First-principles data

Within DFT (PBEsol), a Mg adatom on Cu(100) (remark: the same calculation in r2SCAN+rVV10 missed its lab check on metal adatoms) is found to have an adsorption energy relative to the free atom (negative = bound) of -1.972 eV.